Simulation summary

## O vacancy near the interface of SiO2 on the polar faces of 4H-SiC, 5.6 Å into the amorphous SiO2 from interface 2, the C face, (000-1), of 4H-SiC against SiO2, total charge 0, reaction: Si-Si + a free H atom → Si• + H-Si, or a bridge of H
LC-ωPBE results
remark: one path at one site in one model; not checked against measurements
energy barrier from the initial state to the transition state: 0.16 eV
barrier height for the reverse reaction: 1.27 eV
ΔE = E_final − E_initial: -1.11 eV